Calculated properties

Calculations on tetragonal GaAl4P2As3 (I-4m2) (+0.75% axial strain in the [110] direction) with r2SCAN yield a static dielectric constant κ of 10.4.
Calculations on Cs2TiBr4Cl2 (I4/mmm) with r2SCAN yield a static dielectric constant κ of 6.6.
Calculations on rhombohedral ZnIn2SiO6 (R-3) with PBEsol yield a static dielectric constant κ of 21.6.
Calculations on YCd2SbO6 (R3) with PBEsol yield a static dielectric constant κ of 16.5.
With PBEsol, we obtain for Y2CN2O2 (P-3m1) (+6.75% shear strain between [11-20] and [1-100]) a static dielectric constant κ of 11.6.
Calculations on chalcopyrite LiInTe2 (I-42d) (+0.8% biaxial strain in the (110) plane) with r2SCAN+D3(BJ) yield a static dielectric constant κ of 9.1. Experimentally, unstrained LiInTe2 (tetragonal, I-42d) has a static permittivity of 7.9.
With PBEsol, we obtain for tetragonal BeOsGe (I4mm) (same cell size and shape as BeOsSi) a static dielectric constant κ of 33.3.
Calculations on MgLa2TiO6 (C2/m) (+2.4% uniaxial strain along [001], other dimensions held) with r2SCAN yield a static dielectric constant κ of 39.9. When unstrained La(Mg0.5Ti0.5)O3 (alloy, P21/c) is measured, the static permittivity is 29 (ceramic, at microwave frequency).
Calculations on Li6S2Se (I4/mmm) with r2SCAN yield a static dielectric constant κ of 7.4.
Calculations on tetragonal RbLiTeO4 (I-4) with PBEsol yield a static dielectric constant κ of 5.6.
With PBEsol, we obtain for rhombohedral Na2LiInBr6 (R3) a static dielectric constant κ of 6.9.
With PBEsol, we obtain for tetragonal LiAgAl2Te4 (I-4) a static dielectric constant κ of 9.5.
With PBEsol, we obtain for tetragonal ZnCdSi2As4 (I-4) (remark: doubtful) a static dielectric constant κ of 15.6.
Calculations on tetragonal Rb2ZnGeTe4 (I-42m) with PBEsol (remark: doubtful) yield a static dielectric constant κ of 11.6.
With r2SCAN, we obtain for Ba2Cu2STeSe (Cm) (remark: doubtful) a static dielectric constant κ of 16.7.
Calculations on Rb2CaZnF6 (Fm-3m) with r2SCAN+D4 yield a static dielectric constant κ of 7.7.